Computed values

1. Sn₃S₂Se₄ (#146): LDA (VWN) mean electron mass 0.28 electron masses
2. In8P7As (Cm): PBE+D3 (remark: doubtful) mean electron mass 0.21 electron masses
3. SnGeSi₂O₈ (#44), +0.5% uniaxial strain along [010]: PBEsol mean electron mass 0.30 electron masses
4. AgZn₂GaO₄ (#10): PBEsol mean electron mass 0.42 electron masses
5. zircon-type LuVO₄, +3% uniaxial strain along [001]: PBE mean electron mass 1.18 electron masses
6. NaBaTiNbO₆ (#216): mBJ (remark: doubtful) mean electron mass 0.65 electron masses
7. Pb₂ZrTiO₆ (#99), +1% uniaxial strain along [100]: PBE (remark: doubtful) mean electron mass 0.91 electron masses
8. B8 BaO, -2.4% uniaxial strain along [1-100], other dimensions held: PBEsol (remark: doubtful) mean electron mass 0.52 electron masses [lab value: unstrained BaO (phase not stated): electron mass = 0.59 m_e (600 K, Hall mobility)]